Calculated properties

| Formula | Symmetry | Case | Theory | Remark | Result |
|---|---|---|---|---|---|
| Ca2BiNbO6 | Amm2 | - | PBE | - | bulk modulus 46 GPa |
| SrFe2ZrO6 | P4/mmm | at 6 GPa | r2SCAN | - | calculated band gap 0.0 eV |
| WS2 | - | sheet | PBE | - | mean in-plane Young's modulus of the sheet 138.1 N/m |
| CuIn2Se3Br | P1 | +2% uniaxial strain along [100] | PBE | - | volume 30 Å³/atom |
| cubic Cu4Zn4AsP3 | P-43m | -1.5% biaxial strain in the (001) plane | PBEsol | - | density of states within about 0.4 eV of the Fermi level 0.092 states/eV per atom |
| tetragonal Fe2Co3Pt7Cu2 | P4mm | - | SevenNet-0 (machine-learned potential) | without LO-TO splitting | highest zone-center phonon frequency 244 cm-1 |
| trigonal ordered Ge0.25Si0.75 | P3m1 | at 1 GPa | GW (G0W0 from LDA) | - | calculated band gap 0.8 eV |
| rhombohedral PbAl2ZrO6 | R32 | - | LDA | - | mean electron effective mass 1.27 m_e |